Computed values

We ran mBEEF on Y2HfTiN2O4 [C2, #5] (remark: doubtful: the cell and its end members may not have kept one structure) and found that its energy of mixing from YTiNO2 and YHfNO2 in the I212121 structure is 5.701 meV/atom.